{"formula": "Pd2AuAl2", "sg": "P4/mbm", "xc": "r2SCAN meta-GGA", "λ_dip (reflectance) [nm]": 560, "reflectance at the dip [%]": 41}
{"formula": "Cs2SnGe3O9", "sg": "P63/m, hexagonal", "xc": "r2SCAN meta-GGA", "occupation n_4s per Ge atom": 0.5, "centroid of the occupied Ge 4s PDOS (E_VBM = 0) [eV]": -7.22, "occupation n_4p per Ge atom": 1.0, "centroid of the occupied Ge 4p PDOS (E_VBM = 0) [eV]": -3.91, "occupation n_2p per O atom": 5.1, "centroid of the occupied O 2p PDOS (E_VBM = 0) [eV]": -2.00}
{"formula": "ErS2", "sg": "P4/nmm, tetragonal", "xc": "r2SCAN meta-GGA", "occupation n_5d per Er atom": 1.9, "occupation n_3p per S atom": 4.5, "band center ε_3p − EF of occupied S states [eV]": -3.60}
{"formula": "La4Sb2N2S", "sg": "C2/m", "xc": "r2SCAN+rVV10", "elastic tensor component C46 [GPa]": -3.2}
{"formula": "C28H36O2S4Si2", "sg": "P-1", "xc": "r2SCAN+rVV10", "energy above the convex hull [meV per atom]": 198, "cohesive energy (E_coh) [eV atom⁻¹]": 4.67, "mass density [g cm⁻³]": 1.38}
{"formula": "Mg14CoSb", "sg": "P-6m2, hexagonal", "xc": "r2SCAN meta-GGA", "Mg–Co nearest-neighbor distance [Å]": 2.98, "distance between nearest magnesium atoms [Å]": 3.02, "Mg–Sb nearest-neighbor distance [Å]": 3.13}
{"formula": "Tl3ScSb2S6", "sg": "C2/m, monoclinic", "xc": "r2SCAN+rVV10", "occupation n_6s per Tl atom": 1.9, "centroid of the occupied Tl 6s PDOS (E_VBM = 0) [eV]": -4.67, "occupation n_6p per Tl atom": 1.0, "occupation n_3d per Sc atom": 1.6, "occupation n_5s per Sb atom": 1.9, "centroid of the occupied Sb 5s PDOS (E_VBM = 0) [eV]": -7.96}
{"formula": "GaSiAsTe", "sg": "P3m1, trigonal", "xc": "r2SCAN+rVV10", "m* of holes parallel to the (001) plane [mₑ]": 0.86, "m*h,∥c [mₑ]": 0.11}